Simulation summary

compound & symmetry & system & functional & remark & result \\
\hline
CdMnSe2 & Pm & +3% biaxial strain in the (100) plane, other dimensions held & DFT (PBEsol) & doubtful & hole eff. mass (directional harmonic avg.) 0.355 m0 \\
TaBiSn$_2$O$_6$ & R-3 & cell parameters taken from Pb$_2$BiTaO$_6$ & DFT (r2SCAN) & - & hole eff. mass (directional harmonic avg.) 0.579 m0 \\
ordered Mg$_{0.8}$Zn$_{0.2}$O & Immm & - & PBE+D3 & - & hole eff. mass (directional harmonic avg.) 2.181 m0 \\
ordered Ga$_{0.5}$Al$_{0.5}$N & R3m & (0001)-plane biaxial strain: +3%, cell clamped out of plane & DFT (PBE) & - & hole eff. mass (directional harmonic avg.) 0.439 m0; elastic strain energy 27.36 meV atom⁻¹; average in-plane normal stress (+ tensile, − compressive) 12.35 GPa \\